Computed values

* Ti2Ni3Si (space group P63/mmc): r2SCAN maximum magnetic moment on an individual atom 0.57 μ_B, saturation magnetization 0.26 T, abs((N_↑ − N_↓)/(N_↑ + N_↓)) at E_F 42 %, energy of the lowest non-ferromagnetic order relative to the ferromagnetic state 5 meV per magnetic atom
* Mg5Cd2Fe2S10 (space group P-3m1): r2SCAN+rVV10 maximum magnetic moment on an individual atom 3.40 μ_B, saturation magnetization 0.00 T, energy of the lowest non-ferromagnetic order relative to the ferromagnetic state -376 meV per magnetic atom
* NaCr2W2OF11 (space group C2): r2SCAN+U maximum magnetic moment on an individual atom 2.24 μ_B, saturation magnetization 0.00 T, energy of the lowest non-ferromagnetic order relative to the ferromagnetic state -42 meV per magnetic atom
* CrFe3As3 (space group C2/m): r2SCAN+rVV10 (remark: the magnetic order is undecided) maximum magnetic moment on an individual atom 2.83 μ_B, saturation magnetization 0.08 T, abs((N_↑ − N_↓)/(N_↑ + N_↓)) at E_F 6 %, energy of the lowest non-ferromagnetic order relative to the ferromagnetic state -58 meV per magnetic atom
* CuFe2GeC2O4F12 (space group P-1): r2SCAN+rVV10 (remark: the magnetic order is undecided) maximum magnetic moment on an individual atom 3.97 μ_B, saturation magnetization 0.04 T, energy of the lowest non-ferromagnetic order relative to the ferromagnetic state -114 meV per magnetic atom
* VCuSi (space group P-62m): r2SCAN maximum magnetic moment on an individual atom 1.64 μ_B, saturation magnetization 0.55 T, abs((N_↑ − N_↓)/(N_↑ + N_↓)) at E_F 35 %, energy of the lowest non-ferromagnetic order relative to the ferromagnetic state 21 meV per magnetic atom
* MnFeO2(OH) (space group Cmc21): r2SCAN+U+rVV10 maximum magnetic moment on an individual atom 4.14 μ_B, saturation magnetization 0.00 T, energy of the lowest non-ferromagnetic order relative to the ferromagnetic state -93.8 meV per magnetic atom
* CrVF8 (space group Cmcm): r2SCAN+U+rVV10 (remark: the magnetic order is undecided) maximum magnetic moment on an individual atom 2.39 μ_B, saturation magnetization 0.27 T, energy of the lowest non-ferromagnetic order relative to the ferromagnetic state 0.0 meV per magnetic atom
* V5Te4 (space group C2/m): r2SCAN+rVV10 (remark: the magnetic order is undecided) maximum magnetic moment on an individual atom 2.22 μ_B, saturation magnetization 0.00 T, abs((N_↑ − N_↓)/(N_↑ + N_↓)) at E_F 0.00 %
* MnScCrTe4 (space group Imma): r2SCAN+rVV10 maximum magnetic moment on an individual atom 4.31 μ_B, saturation magnetization 0.46 T, energy of the lowest non-ferromagnetic order relative to the ferromagnetic state 8 meV per magnetic atom
* Ruddlesden–Popper Sr3Fe2O5F2: r2SCAN maximum magnetic moment on an individual atom 3.60 μ_B, saturation magnetization 0.00 T, energy of the lowest non-ferromagnetic order relative to the ferromagnetic state -390 meV per magnetic atom
* LaMnHfO5 (space group Pbam): r2SCAN+U maximum magnetic moment on an individual atom 3.34 μ_B, saturation magnetization 0.00 T, energy of the lowest non-ferromagnetic order relative to the ferromagnetic state -45 meV per magnetic atom
* MnCo2As (space group Cmcm): r2SCAN maximum magnetic moment on an individual atom 3.81 μ_B, saturation magnetization 0.00 T, abs((N_↑ − N_↓)/(N_↑ + N_↓)) at E_F 0.00 %, energy of the lowest non-ferromagnetic order relative to the ferromagnetic state -23 meV per magnetic atom
* NiCr2ZrO6 (space group P-1): r2SCAN+U maximum magnetic moment on an individual atom 2.40 μ_B, saturation magnetization 0.00 T, energy of the lowest non-ferromagnetic order relative to the ferromagnetic state -17 meV per magnetic atom
* Sr4CoFeN4 (space group P21/m): r2SCAN (remark: the magnetic order is undecided) maximum magnetic moment on an individual atom 1.82 μ_B, saturation magnetization 0.00 T, abs((N_↑ − N_↓)/(N_↑ + N_↓)) at E_F 0.00 %
* Co3Rh5 (space group P63/mmc): r2SCAN maximum magnetic moment on an individual atom 2.19 μ_B, saturation magnetization 0.00 T, abs((N_↑ − N_↓)/(N_↑ + N_↓)) at E_F 0.00 %, energy of the lowest non-ferromagnetic order relative to the ferromagnetic state -14 meV per magnetic atom